First-principles data

BeAs2 in C2/c, biaxial ε_∥ = -1.6%, (001) plane by DFT (r2SCAN) -> calculated direct band gap 0.642 eV
SiSb4Te7 in P-3m1 by HSE12s -> calculated direct band gap 0.465 eV
C8H12N4 in P-1, under an applied pressure of 2 GPa by HSE06+D3(BJ) -> calculated direct band gap 4.817 eV
Ruddlesden-Popper Sr2TiO4 in I4/mmm, shear strain of +4.5% between the [110] and [001] directions by DSH -> calculated direct band gap 4.902 eV